Computed values

We ran PBEsol ΔSCF on r2SCAN+rVV10 geometries on a surface Co atom (bonded to 9 Co, and to Ge of the adsorbate; level with the adsorbate-free surface's top heavy atom; one of 2 alike) beside reacted GeCl4 (split into Ge (on Co) and 4 × Cl (on Co)) on bare Co(0001) (coverage 1.19 per nm²) (remark: its lab check passed, but had no case like this; its calibration, in a metal, may not carry over; other products may be lower; about the mean of a spin-split line) and found that its core-level Co 2p3/2 binding energy (from the Fermi level, calibrated to one measured line) is 778.22 eV.